First-principles data

magnesium aluminate spinel, substitutional W impurity at the Mg site / DD-RSH-CAM / distance between W and its nearest neighbor O in the +4 charge state 1.75 Å / off-center displacement of W (charge state +4) 0.00 Å / distance between W and its nearest neighbor O in the +3 charge state 1.83 Å / off-center displacement of W (charge state +3) 0.01 Å / distance between W and its nearest neighbor O in the +2 charge state 1.91 Å / off-center displacement of W (charge state +2) 0.01 Å
cubic scandium oxide (space group Ia-3), substitutional W impurity at the Sc site, on the 8a site with 6 O neighbours at a mean 2.12 Å / r2SCAN / distance between W and its nearest neighbor O in the -2 charge state 2.13 Å / off-center displacement of W (charge state -2) 0.40 Å